First-principles data

| Compound | Space group | lab value | Functional | Remark | ΔHf [eV per atom] |
|---|---|---|---|---|---|
| BaSrSnS4 | #11 | - | PET-MAD-S 1.6 (machine-learned potential) | - | -1.69 |
| ordered In0.75Al0.25P0.5Sb0.5 | #38 | - | PET-MAD-S 1.6 (machine-learned potential) | - | -0.29 |
| MnFe5CoNi | #71 | - | DFT (PBEsol) | - | 0.07 |
| C6H8B2O4 | #2 | - | SevenNet-l3i5+D3(BJ) (machine-learned potential) | - | -0.74 |
| TaMoRuIr5 | #25 | - | r2SCAN-L | doubtful: it includes the strain energy of another functional's geometry | -0.45 |
| Pd5Al2 | #15 | - | DFT (PBEsol) | - | -0.68 |
| SmIn2O4Cl | #123 | - | SevenNet-l3i5 (machine-learned potential) | - | -1.87 |
| Ti3ZrC3 | #63 | - | revTPSS | doubtful: it includes the strain energy of another functional's geometry | -0.87 |
| Hf5Au3 | #123 | - | PET-OMat-S (machine-learned potential) | - | -0.45 |
| AuCu5 | #59 | - | DFT (r2SCAN) | - | -0.02 |
| FeRhPtNi | Pmmm | - | OFR2 | doubtful: it includes the strain energy of another functional's geometry | -0.13 |
| PdAu2AgIn2 | #160 | - | MS-B86bl | doubtful: it includes the strain energy of another functional's geometry | -0.13 |
| tin selenide (SnSe) | #216 | SnSe (Pnma): formation enthalpy -86.4 kJ/mol | hybrid DFT (HSE06) | doubtful: it includes the strain energy of another functional's geometry | -0.12 |
| BaMn4O7 | P63/m | - | DFT (r2SCAN) | not the ground state | -2.24 |
| BaZnBi2 | I4/mmm | - | vdW-DF2 | doubtful: it includes the strain energy of another functional's geometry | -0.46 |
| Pd8Zn2Pb | #12 | - | DFT (PBEsol) | - | -0.32 |
| ordered NaInAs0.75P0.25 | #1 | - | DFT (PBEsol) | - | -0.32 |
| TiTa2Mo | Pm-3m | - | PET-MAD-S 1.6 (machine-learned potential) | - | -0.11 |
| Nb5Ga2C3 | #166 | - | DFT-LDA | doubtful: it includes the strain energy of another functional's geometry | -0.65 |
| B3AsSb2 | #8 | - | DFT (PBEsol) | - | 0.60 |
| Fe3CoN4 | P-43m | - | DFT (PBEsol) | doubtful: two programs disagree under PBEsol | -0.18 |
| Hg6S5Te | #146 | - | MS2 | doubtful: it includes the strain energy of another functional's geometry | -0.16 |
| AuGeSb | #216 | - | hybrid DFT (HSE06) | - | 0.12 |
| MnRePt6Ni | #42 | - | PET-OMat-S (machine-learned potential) | - | -0.19 |
| SrCa2Sc4O9 | R32 | - | MACE-MPA-0+D3(BJ) (machine-learned potential) | - | -3.51 |
| Sc2OsCu | #123 | - | OFR2 | - | -0.41 |
| ordered AlSb0.8As0.2 | #166 | - | LAK | doubtful: it includes the strain energy of another functional's geometry | 0.16 |
| Cd3Hg4STe6 | #160 | - | DFT (PBEsol) | - | -0.24 |
| LaH2I | #166 | - | rev-vdW-DF2 | - | -1.11 |
| SrAgAsS4 | #82 | - | DFT (r2SCAN) | - | -0.74 |
| In2WBr6 | Fm-3m | - | DFT-LDA | - | -0.77 |
| BaCaF2 | R-3m | - | DFT (r2SCAN) | - | -3.14 |